We ran r²SCAN+rVV10 on Pt₃Sn(111) on Li₂CO₃(001) and found that its spacing is 2.59 Å.
We ran r²SCAN+rVV10 on a ZnGa₂O₄(110) (Fd3̄m)/NiAl(110) (Pm3̄m) junction (remark: this method missed its lab check) and found that its electronic permittivity of the film along the normal is 3.88.
When Os(0001) on bixbyite-type In₂O₃(110) is calculated with r²SCAN+rVV10 (remark: this method failed a lab check: a work of adhesion's change between two substrates), the work of separation is 1.91 J/m², the work of adhesion (at most twice the metal's surface energy) is 1.91 J/m² and the contact angle is 118 degrees.
When a-Zr₀.₉La₀.₁O₁.₉₅/GaN is calculated with r²SCAN with hybrid band edges (remark: a learned potential made the glass; this method failed a lab check: barrier for electrons), the electron barrier is 1.278 eV.
When Ta3Au on amorphous HfO2 is calculated with r2SCAN meta-GGA (remark: a learned potential made the glass), the work function of the parted electrode is 4.113 eV and the unrelaxed work of separation is 2.367 J/m².
When ScNiGa₂ deposited on AlGaN₂(0001) is calculated with r²SCAN with HSE06 band edges (remark: this method failed its lab check), the electron barrier is 2.05 eV and the hole barrier is 2.13 eV.
We ran HSE06+SOC on AlSb/GaAs₀.₁₂₅Sb₀.₈₇₅ on GaSb(001) and found that its electron barrier from the first layer into the second is -0.592 eV, its hole barrier from the first layer into the second is -0.426 eV, its calculated first layer's gap is 1.456 eV and its calculated second layer's gap is 0.438 eV.
When Al₀.₂₅Ga₀.₇₅N/Al₀.₄₃₇₅Ga₀.₅₆₂₅N on GaN(0001) is calculated with HSE06+SOC, the electron barrier from the first layer into the second is 0.236 eV, the calculated first layer's gap is 3.683 eV and the calculated second layer's gap is 4.003 eV.
We ran r²SCAN with HSE06 band edges on Hf₂Si deposited on α-Ga₂O₃(0001) (remark: this method failed its lab check) and found that its electron barrier is -0.43 eV and its hole barrier is 5.05 eV.
When LaPt₂ deposited on AlN(0001̄) is calculated with r²SCAN with HSE06 band edges (remark: this method failed its lab check), the electron barrier is 3.80 eV and the hole barrier is 1.81 eV.
When a MnGa(001) (P4/mmm)/BiOCl(001) (P4/nmm) junction is calculated with r²SCAN+rVV10 (remark: this method failed a lab check: work of separation), the work of separation is 0.51 J/m².
When a-SiO₂/InGaP₂ is calculated with r2SCAN meta-GGA (remark: a learned potential made the glass; this method failed its lab check), the insulator density is 2.308 g/cm³ and the insulator's optical permittivity is 2.179.
We ran r2SCAN meta-GGA on Te in place of As at the interface of NiAl(001) on GaAs(001) (0.78×10¹⁴ per cm²) (remark: an idealized interface; this method failed its lab check on Si and Ge) and found that its shift of the electron barrier (doped less clean) is -0.12 eV.
We ran r²SCAN+rVV10 on a WSi₂(001) (I4/mmm)/W(100) (Pm3̄n) junction and found that its work of separation is 5.18 J/m², its shortest distance across is 2.42 Å and its contact potential is -0.50 eV.
We ran r²SCAN with hybrid band edges on a-Zr₀.₈Ba₀.₂O₁.₁N₀.₄₇/GaN (remark: a learned potential made the glass; this method failed a lab check: barrier for electrons) and found that its electron barrier is 1.096 eV.
We ran dielectric-dependent PBE0 on a-La₂Sn₂O₇/4H-SiC (remark: a learned potential made the glass) and found that its calculated insulator gap is 4.462 eV.
We ran r²SCAN+rVV10 with HSE06 band edges on Rb₂S₅(001) (P2₁2₁2₁) with a BP(110) (F4̄3m) overlayer and found that its valence offset (film less substrate) is 0.51 eV and its conduction offset (film less substrate) is -0.30 eV.
We ran r²SCAN+rVV10 on a Li₃P(0001) (P6₃/mmc)/Cs₂O(0001) (R3̄m) junction and found that its work of separation is 0.20 J/m², its shortest distance across is 3.49 Å and its interface dipole is 0.43 eV.
We ran r2SCAN meta-GGA on Sc in place of Al or Ga at the interface of Al0.25Ga0.75As on GaAs(001) (1.56×10¹⁴ per cm²) and found that its energy relative to the main interface site (in place of Ga, in the interior of Al0.25Ga0.75As) is -0.01 eV and its energy relative to the main interface site (in place of Al, in the interior of Al0.25Ga0.75As) is 0.07 eV.
We ran r²SCAN with HSE06 band edges on LaIr5 on AlAs(001) (remark: this method failed its lab check) and found that its electron barrier is 0.63 eV and its hole barrier is 1.36 eV.
When Pb(001) on C49-type TiSi₂(001) is calculated with r²SCAN+rVV10, the work of separation is 1.21 J/m², the work of adhesion (at most twice the metal's surface energy) is 0.93 J/m², the contact angle is 0 degrees and the spacing is 2.31 Å.
We ran r²SCAN with HSE06 band edges on MgLa deposited on CdZnTe₂(001) (remark: this method failed its lab check) and found that its electron barrier is -0.04 eV and its hole barrier is 1.52 eV.
We ran r²SCAN+rVV10 on Fm-3m Ni(100) on P213 RhSi(100) and found that its work of separation is 4.45 J/m², its shortest distance across is 2.25 Å and its contact potential is 0.59 eV.
When a NiSi(111) (Pnma)/KAgO(110) (I4/mmm) junction is calculated with r²SCAN+rVV10 (remark: this method failed a lab check: work of separation), the work of separation is 1.11 J/m².
When Hf₂Pd deposited on InAlAs₂(001) is calculated with r²SCAN with HSE06 band edges (remark: this method failed its lab check), the electron barrier is 0.51 eV and the hole barrier is 0.85 eV.
When a Ru₄Si₃(001) (Pnma)/CeO₂(110) (Fm3̄m) junction is calculated with r²SCAN+rVV10 (remark: this method failed a lab check: work of separation), the work of separation is 2.86 J/m².
We ran r²SCAN+rVV10 with HSE06 band edges on Ag(111) on YAlO₃(100) and found that its electron barrier is 3.37 eV.
When Fm-3m InTe(100) on Pa-3 MgTe2(100) is calculated with r²SCAN+rVV10, the shortest distance across is 3.01 Å and the interface dipole is -0.18 eV.
We ran r²SCAN+rVV10 with HSE06 band edges on HfS₂(0001) (P3̄m1) with a Ni(111) (Fm3̄m) overlayer (remark: this method failed a lab check: a barrier's change between two metals on one substrate) and found that its electron barrier is 0.26 eV and its hole barrier is 1.59 eV.
When AuGa deposited on Ga₂AsSb(110) is calculated with r²SCAN with HSE06 band edges (remark: this method failed its lab check), the electron barrier is 0.25 eV and the hole barrier is 0.16 eV.
When a SrO₂(001) (I4/mmm)/GeTe(112̄0) (R3m) junction is calculated with r²SCAN+rVV10, the work of separation is 0.35 J/m², the shortest distance across is 2.86 Å and the interface dipole is -0.40 eV.
When P42/mnm MoO2(100) on Pm-3m ScRh3(111) is calculated with r²SCAN+rVV10, the work of separation is 2.98 J/m², the shortest distance across is 2.08 Å and the contact potential is 1.86 eV.